DFT results

Within DFT-r2SCAN, filled skutterudite Os4PrAs12 is found to have a mean Bader charge (Pr) of 1.75 e, a mean Bader charge (Os) of -0.13 e and a mean Bader charge (As) of -0.10 e. La6Rh3Zn in P21/m was studied in DFT-r2SCAN, where its calculated band gap equals 0.00 eV. RbPaO2S in P4mm was studied in DFT-r2SCAN, where its formation energy equals -2.82 eV per atom. Within DFT-r2SCAN, Ga2FeSeS3 in P1, triclinic is found to have a magnetic moment of 0.00 μB per atom. Au3AlBi2 in Pm was studied in DFT-r2SCAN, where its interband ε2 (0.5 eV) equals 70, its interband ε2 (0.75 eV) equals 68, its interband ε2 (1 eV) equals 51, its interband ε2 (1.25 eV) equals 40, its interband ε2 (1.5 eV) equals 43 and its interband ε2 (2 eV) equals 31. La2NI3 in C2/m, monoclinic was studied in r2SCAN+rVV10, where its mean Bader charge (La) equals 1.84 e, its mean Bader charge (N) equals -1.72 e and its mean Bader charge (I) equals -0.65 e. BiGaSeO6 in P-31c was studied in DFT-HSE06, where its calculated least direct gap equals 3.53 eV, its calculated band gap with spin-orbit coupling equals 2.72 eV and its calculated least direct gap with spin-orbit coupling equals 2.93 eV. Within r2SCAN+rVV10, K3ErTm2Se6 in C2/m is found to have an electron effective mass of 0.50 electron masses. Sr11InSb9 (strontium indium antimonide) in Iba2, orthorhombic was studied in r2SCAN+rVV10 shifted to the HSE06 gap, where its calculated onset above band gap equals 0.16 eV, its onset of direct absorption at 10 per μm equals 1.75 eV, its direct absorption at 589 nm equals 23 per μm and its efficiency of an ideal solar cell 0.5 μm thick by direct absorption equals 27.4 %. the V-Ga-Sn compound V6GaSn in Pm-3, cubic was studied in DFT-r2SCAN, where its magnetic moment equals 0.00 μB per atom. the Sc-Pd-Au compound Sc8PdAu2 in C2/m, monoclinic was studied in DFT-r2SCAN, where its volume equals 21.5 Å³ per atom. L21 InAu2Tm was studied in DFT-r2SCAN, where its unscreened plasma energy of free electrons equals 6.70 eV, its lowest plasmon equals 12.50 eV, its plasmonic quality −ε1/ε2 at 633 nm equals 1.8, its sunlight absorbed by an opaque piece equals 26 %, its daylight through a 10 nm film equals 36 % and its mean interband ε2 from 800 to 2500 nm equals 39. Tl2CdSiS4 in I-42m was studied in r2SCAN+rVV10, where its energy above hull equals 14 meV/atom, its cohesive energy equals 3.60 eV/atom, its density equals 5.84 g/cm³ and its formation energy with spin-orbit coupling equals -0.662 eV/atom. NiRe2O8·4H2O in P-1 was studied in r2SCAN+U+rVV10, where its nearest neighbours (O–H) equals 0.97 Å, its nearest neighbours (Re–O) equals 1.72 Å and its nearest neighbours (Ni–O) equals 2.03 Å. CsFeS2 (cesium iron sulfide) in Immm, orthorhombic was studied in r2SCAN+rVV10, where its electron mass (along a) equals 2.6 m_e, its electron mass (along b) equals 14 m_e and its electron mass (along c) equals 24 m_e. HgSbF6 in P42/mcm was studied in DFT-r2SCAN, where its mean Bader basin volume (Hg) equals 26.8 Å³, its mean Bader basin volume (Sb) equals 8.3 Å³ and its mean Bader basin volume (F) equals 15.7 Å³.